First-principles data

Measurements on GeO2 (P42/mnm) find a bulk modulus of 258 GPa (argutite, isothermal). When rutile GeO2 [P42/mnm] is calculated with r²SCAN, the bulk modulus B is 252 GPa.

When CdZnSn2As4 [I-4] is calculated with r2SCAN+rVV10, the bulk modulus B is 61 GPa.

When Heusler Ru2TaGa [Fm-3m] is calculated with r²SCAN, the bulk modulus B is 263 GPa.

When the platinum selenide Pt2Se3 [R-3m] is calculated with r2SCAN+rVV10, the bulk modulus B is 59 GPa.